TiP2 in Pnma
functional: GGA-PBEsol
theoretical density: 4.43 g cm⁻³
total DOS at the Fermi energy: 0.23 per eV per atom
experiment: TiP2 (phase not stated): density = 4.272 g/cm³ (X-ray)